Q: What does r2SCAN on HSE06 geometries give for a sulfur substitutional on oxygen neighboring interstitial hydrogen in alpha-quartz SiO2 (charge 0, spin 1/2, about C1 symmetry, nucleus: Si with 3 O at 1.60 to 1.61 Å and 1 S at 2.08 Å, 2.91 Å from the atom with the most spin) (remark: this charge is never the stable one; the isotropic part lacks core polarization)?
A: The ²⁹Si Fermi contact term is -7.72 MHz and the b(²⁹Si) (A∥ = a + 2b) is -1.87 MHz.

Task: estimate the HSE06 (relaxed in HSE06) + transition-state theory with r2SCAN prefactors result for interstitial H in amorphous In2O3 (in cells of 150 atoms) (S6 (150-atom structural model)) (remark: a learned potential made the glass; the activation energy is too high, to judge by measurements on In-Ga-Zn oxides).
Answer: log10 of the defect diffusion coefficient in cm²/s for charge state +1 at 100 °C -20.2, log10 of the defect diffusion coefficient in cm²/s for charge state +1 at 200 °C -16.1, log10 of the defect diffusion coefficient in cm²/s for charge state +1 at 300 °C -13.3 and log10 of the defect diffusion coefficient in cm²/s for charge state +1 at 400 °C -11.4

Task: estimate the r2SCAN+rVV10 with HSE06 band edges result for a platinum substitutional on hafnium in CdI2-type HfS2 (dopant-favourable growth limit, (Δμ_Pt, Δμ_Hf) = (-0.74, -4.82) eV with respect to the elements) (remark: not checked against measurements).
Answer: formation energy in the 0 charge state with the Fermi level at the valence band maximum 0.85 eV, formation energy in the -1 charge state with the Fermi level at the valence band maximum 2.56 eV, formation energy in the -2 charge state with the Fermi level at the valence band maximum 4.38 eV and formation energy with the Fermi level at midgap 0.85 eV

Task: estimate the RPBE//rev-vdW-DF2 result for the reaction HCl* → Cl* + H* on Si-terminated TaSi2(10-12) precovered with 5.2 Cl per nm² (1.53 nm² cell) (remark: not checked against measurements).
Answer: ΔEr (each adsorbed species calculated separately) -1.18 eV